reaction Mo(cyclo[CCHCHCHCH])(Cp)* → Mo(Cp)* + cyclo[CCHCHCHCH]* on Mo(110)
functional: rev-vdW-DF2
Mo–C distance in the transition state, breaking bond: 3.71 Å
imaginary frequency of the transition state (magnitude, rigid slab): 13 cm^-1
net Bader charge on the adsorbate in the activated complex: -0.84 e
change in forward activation energy on including zero-point energy: 0.05 eV

Si-doped monoclinic HfO2 (P21/c) with 6.25% of cation sites substituted, film constrained in plane to the (001) net of the polar phase, biaxially strained by +1%, own lowest-energy orientation, alloy modeled by one Hf30Si2O64 SQS
functional: GGA-PBEsol
remark: not checked against measurements
smallest pseudocubic lattice constant: 5.038 Å
second-longest pseudocubic lattice parameter: 5.129 Å
pseudocubic long-axis length: 5.317 Å

bare monoclinic HfO2(-111), reaction Hf(OCH3)2* + CH3OH(g) → Hf(OCH3)3* + H* (on O) at a top Hf atom (originally bonded to 6 O), 1.31 nm² cell
functional: HSE06-D3(BJ)//r2SCAN+rVV10
remark: not checked against measurements; a state may be metastable
ΔE_rxn for the ligand-uptake step: -1.02 eV

interstitial F in a stack of orthorhombic Hf0.5Zr0.5O2 between TiN(111) electrodes with 5.6 more O per nm², 2.1 Å from the electrode's outer plane at interface 2, 6.3×10¹³ per cm²
functional: r²SCAN
remark: one site in one model; the oxide holds a little charge at the Fermi level; only its sign was checked against measurements
ΔΦ_B,n (> 0 when the effective work function increases): 0.13 eV

indium gallium zinc oxide (#10), oxygen–indium divacancy (V_{O}–V_{In}), In and O sites in an ordered cation arrangement, the In site with 6 O neighbours (mean distance 2.19 Å), the O site with 3 In + 1 Zn (mean distance 2.12 Å), net moment of 2 μB in charge state +1 and 1 μB in charge state 0
functional: HSE
remark: one charge is never the lowest (negative U); from an extrapolated curve; such values missed their lab check
ΔE_rel at q = +1, initial geometry q = 0: 1.04 eV
Huang-Rhys parameter for charge state +1, from the relaxed geometry of charge state 0: 36

otherwise H-terminated Si(001)-(2×1), reaction Si3H8(g) → SiH(SiH3)2* + H* (dissociative adsorption) at the two atoms of one dimer (bare Si and bare Si), periodic surface cell, 2.36 nm²
functional: transition-state theory on rev-vdW-DF2//r2SCAN+rVV10
remark: r2SCAN+rVV10 missed its lab check on barriers
base-10 logarithm of the per-site rate (s⁻¹, per free site) of barrier crossing from the gas at 1 Torr and 400 °C: 2.6
base-10 logarithm of the per-site rate (s⁻¹, per free site) of barrier crossing from the gas at 1 Torr and 600 °C: 2.2
base-10 logarithm of the per-site rate (s⁻¹, per free site) of barrier crossing from the gas at 1 Torr and 800 °C: 2.0
base-10 logarithm of the per-site rate (s⁻¹, per free site) of barrier crossing from the gas at 1 Torr and 1000 °C: 1.9
log10 of the rate constant in s⁻¹ from the adsorbed state at 400 °C: 11.2
log10 of the rate constant in s⁻¹ from the adsorbed state at 600 °C: 11.7

surface reaction N2H4(ads) → NH2NH(ads) + H(ads) on Ru(0001) precovered with 1.9 ethylcyclopentadienyl groups per nm², cell cross-section 1.59 nm^2
functional: RPBE//rev-vdW-DF2
activation energy of the reverse reaction from the separately adsorbed products: 1.98 eV

HfSiO4 (I41/amd), vacancy of O next to interstitial H, charge -2, spin 1/2, about C1 symmetry, nucleus: Si with 4 O at 1.58 to 1.64 Å, 3.23 Å from the atom with the most spin
functional: PBEsol on HSE06 geometries
Voronoi spin population of the atom: 0.005 electrons

(101) face of alpha-cristobalite SiO2 carrying 4.9 hydroxyls per square nanometre as single silanols, N atom (in C8H26N4Zr; bonded to H, 2 C and Zr; donating an H bond to O) of reacted Zr(NMe2)4 (turned into C8H26N4Zr (with H2 from the slab, on O)), areal coverage of 0.61 per square nanometer
functional: PBEsol ΔSCF on r2SCAN+rVV10 geometries
remark: not checked against measurements; other products may be lower
N 1s XPS chemical shift referenced to nitrogen bonded to 2 C and Zr in gaseous tetrakis(dimethylamido)zirconium(IV): 1.67 eV

Σ11 (113)[1-10] symmetric tilt grain boundary in bcc W
functional: PBEsol + spin-orbit coupling + Landauer transport
remark: the same calculation in r2SCAN missed its lab check
AR: 1.53 fΩ m²
mean electron reflection probability: 55.0 %
ballistic Landauer conductance per unit area: 0.3601 ×10¹⁵ S/m²

gaseous ZnCl(NiPr2), name: chloro(diisopropylamido)zinc
functional: ωB97M-V//ωB97X-D3(BJ)
Zn 4s weight in the excess-electron MO of the relaxed anion: 51 %
Cl 3p weight in the excess-electron MO of the relaxed anion: 9 %
N 2p weight in the excess-electron MO of the relaxed anion: 9 %
proportion of the additional electron's orbital in the relaxed negative ion not described by the free atoms' occupied shells: 22 %
root-mean-square radius of the excess electron's orbital at the optimized anion geometry: 2.1 Å

F_O in a-In2O3, O site with original O–In bond lengths of 2.12, 2.12, 2.18 and 2.25 Å, E_F at the CBM, referenced to ½F2 and ½O2
functional: HSE06 (relaxed in HSE06)
remark: a learned potential made the glass; not checked against measurements; one site in one model
formation energy at charge +1: -1.16 eV

reaction Rh(Me-amd)* + O* → Rh(CH3NC(CH3)NCH2)* + OH* on Rh(111), Me-amd: N,N'-dimethylacetamidinate
functional: harmonic transition-state theory on optB88-vdW//rev-vdW-DF2
remark: the same calculation in rev-vdW-DF2 missed its lab check on barriers
base-10 logarithm of the per-site forward rate constant in s⁻¹ at 200 °C and unit coverages: 0.9
base-10 logarithm of the per-site forward rate constant in s⁻¹ at 300 °C and unit coverages: 2.8
base-10 logarithm of the per-site forward rate constant in s⁻¹ at 400 °C and unit coverages: 4.2
log10 of the reverse reaction rate per site in s⁻¹ at unit coverages and 300 °C: 3.2

neutral Ni atom interacting with a neutral Sb atom in vacuum, lowest state identified, atoms colliding head-on, vs. initial relative kinetic energy
functional: scalar-relativistic CCSD(T)
remark: not checked against measurements
distance of closest approach at 1 eV: 1.850 Å
distance of closest approach at 3 eV: 1.745 Å
distance of closest approach at 10 eV: 1.568 Å
distance of closest approach at 30 eV: 1.352 Å
distance of closest approach at 100 eV: 1.098 Å
distance of closest approach at 300 eV: 0.865 Å

H* + MoI2* → HI* + MoI* on Si-terminated Mo3Si(110)
functional: harmonic transition-state theory on RPBE//rev-vdW-DF2
remark: probably too high; only an estimate, as no saddle converged
base-10 logarithm of the per-site forward rate constant in s⁻¹ at 200 °C and unit coverages: 0.2
base-10 logarithm of the per-site forward rate constant in s⁻¹ at 300 °C and unit coverages: 2.8
base-10 logarithm of the per-site forward rate constant in s⁻¹ at 400 °C and unit coverages: 4.7
log10 of the reverse reaction rate per site in s⁻¹ at unit coverages and 300 °C: 11.3

amorphous In-Ga-Zn oxide (In:Ga:Zn = 1:3:2), O atom (bonded to 2 Ga and 1 Zn at 1.82 to 2.00 Å) (the higher in coupling of 2 such), defect-free, quenched sample 7
functional: HSE06 on r2SCAN geometries
remark: such values missed their lab check; a learned potential made the glass
oxygen-17 quadrupolar coupling C_Q: 5.88 MHz